Mg2MoO5 (space group C2, #5)
functional: HSE06 hybrid DFT
mass density: 3.894 g/cm³
average distance from each atom to its closest neighbor: 1.873 Å
unit-cell parameter a: 10.04 Å
unit-cell parameter b: 3.910 Å
c: 6.137 Å
angle between the a and c axes of the conventional cell: 127.3 deg

Au2BiInNi (space group P3m1, #156)
functional: r2SCAN meta-GGA
mass density: 11.38 g/cm³
average distance from each atom to its closest neighbor: 2.612 Å
unit-cell parameter a: 4.456 Å
c: 13.18 Å
average distance from the Ni site to its first coordination shell: 2.746 Å

As2Co5Y2 (space group P4/mmm, #123)
functional: DFT (PBEsol)
mass density: 7.899 g/cm³
average distance from each atom to its closest neighbor: 2.425 Å
unit-cell parameter a: 3.949 Å
c: 8.390 Å
average distance from the As site to its 4 nearest neighbors: 2.225 Å

AgLaSb (space group P6_3/mmc, #194)
functional: r2SCAN meta-GGA
mass density: 7.451 g/cm³
average distance from each atom to its closest neighbor: 2.974 Å
unit-cell parameter a: 4.716 Å
c: 17.05 Å
average distance from the Ag site to its 7 nearest neighbors: 2.987 Å

Ca3HfO9Sc2 (space group P-3m1, #164)
functional: r2SCAN meta-GGA
mass density: 4.336 g/cm³
average distance from each atom to its closest neighbor: 2.152 Å
unit-cell parameter a: 5.743 Å
c: 7.142 Å
average distance from the Ca site to its 12 nearest neighbors: 2.885 Å

RaNiCl6 (space group R-3m)
functional: r2SCAN meta-GGA
mass density: 4.111 g/cm³
average distance from each atom to its closest neighbor: 2.363 Å
unit-cell parameter a: 9.307 Å
c: 8.035 Å
average distance from the Ni site to its 6 nearest neighbors: 2.234 Å

BiPbPd6 (space group P4/mmm, #123)
functional: r2SCAN meta-GGA
mass density: 12.84 g/cm³
average distance from each atom to its closest neighbor: 2.881 Å
unit-cell parameter a: 4.091 Å
c: 8.149 Å
average distance from the Pb site to its 12 nearest neighbors: 2.882 Å

MnOs4V5 (space group P4/mmm, #123)
functional: r2SCAN meta-GGA
mass density: 13.50 g/cm³
average distance from each atom to its closest neighbor: 2.563 Å
unit-cell parameter a: 2.968 Å
c: 14.95 Å
average distance from the Os site to its 8 nearest neighbors: 2.597 Å